Computed values

## MoPt5 [P-62m]
r2SCAN results
formation energy: -0.18 eV/atom

## FrKMnF5 [Pmmm]
PBEsol results
net magnetic moment: 0.00 μB/atom